{"compound": "orthorhombic ordered Ta0.5Nb0.5N", "space_group": "Pmm2", "system": "2 + 2 superlattice", "method": "SCAN+rVV10", "calculated band gap [eV]": 0.0}
{"compound": "tetragonal Ta2Si", "space_group": "I4/mcm", "method": "r²SCAN", "calculated band gap [eV]": 0.0, "measured": "band gap = 0 eV (metallic, no gap)"}
{"compound": "orthorhombic PtGeO", "space_group": "Pca21", "method": "PBEsol", "calculated band gap [eV]": 1.0}
{"compound": "trigonal PdPtTe2", "space_group": "P-3m1", "system": "1 + 1 superlattice", "method": "PBEsol+SOC", "calculated band gap [eV]": 0.0}
{"compound": "triclinic La2AgAuO4", "space_group": "P-1", "system": "1 + 1 superlattice", "method": "HSE06", "calculated band gap [eV]": 3.0}
{"compound": "Ti4Mo", "space_group": "I4/m", "method": "r²SCAN", "calculated band gap [eV]": 0.0}
{"compound": "Mn2Co4SiGe", "space_group": "P4/mmm", "system": "1 + 1 superlattice", "method": "PBEsol+SOC", "calculated band gap [eV]": 0.0}
{"compound": "YRh", "space_group": "P63/mmc", "method": "LDA", "calculated band gap [eV]": 0.0}
{"compound": "rhombohedral Cu5Sn", "space_group": "R32", "method": "HSE06", "calculated band gap [eV]": 0.0, "measured": "Cu5Sn (phase not stated): band gap = 0 eV (metallic, no gap)"}
{"compound": "trigonal Zr6Ge2N", "space_group": "P-31m", "method": "HSE06", "calculated band gap [eV]": 0.0}
{"compound": "Al2SbAs", "space_group": "Cmmm", "system": "3 + 3 superlattice", "method": "sX-LDA", "calculated band gap [eV]": 1.2}
{"compound": "tetragonal BaPbTi2O6", "space_group": "P4mm", "system": "1 + 1 superlattice", "method": "r²SCAN", "calculated band gap [eV]": 2.2}
{"compound": "tetragonal FeNiZn4Cd2", "space_group": "P4/mmm", "method": "PBEsol", "calculated band gap [eV]": 0.0}
{"compound": "monoclinic TaNb2In", "space_group": "P2/c", "system": "2 + 2 superlattice", "method": "HSE06", "calculated band gap [eV]": 0.0}
{"compound": "orthorhombic Y2Cr2In", "space_group": "Cmmm", "method": "HSE06", "calculated band gap [eV]": 0.0}
{"compound": "tetragonal Cu2AlGaS4", "space_group": "I-4", "system": "1 + 1 superlattice", "method": "r2SCANh", "calculated band gap [eV]": 2.4}
{"compound": "tetragonal InN", "space_group": "P42/mnm", "method": "GW (G0W0@HSE06)", "calculated band gap [eV]": 0.7, "measured": "InN (phase not stated): band gap = 0.7 eV (298 K, low doping, approximate)"}
{"compound": "tetragonal CrHfN2", "space_group": "I41/amd", "method": "PBEsol", "calculated band gap [eV]": 0.0}
{"compound": "triclinic Ir2Sn2SeS", "space_group": "P-1", "system": "4 + 4 superlattice", "method": "M08-HX", "calculated band gap [eV]": 3.2}
{"compound": "CdHgZn4Se2Te4", "space_group": "C222", "system": "2 + 2 superlattice", "method": "HSE06", "calculated band gap [eV]": 0.3}
{"compound": "tetragonal ZrNbFe", "space_group": "P4/mmm", "system": "1 + 1 superlattice", "method": "PBEsol+DMFT", "calculated band gap [eV]": 0.0}